First-principles data

| Formula | Symmetry | Method | Result |
|---|---|---|---|
| ordered Hf₀.₅Ti₀.₅O₂ | No. 119 | HSE06 hybrid DFT | calculated smallest direct gap 4.066 eV |
| HgZn2CdTe4 | Pm | Stillinger-Weber (force field) | Hill shear modulus 18.80 GPa; VRH-averaged elastic modulus E 49.88 GPa; highest Γ-point phonon frequency of the simulation cell 269.1 cm^-1; E_mix (ref. HgZn₃Te₄ and HgCd₃Te₄, both Pmm2) 4.218 meV/atom; Voigt-Reuss-Hill Poisson ratio ν_VRH 0.326; polycrystalline longitudinal sound velocity 3.378 km/s |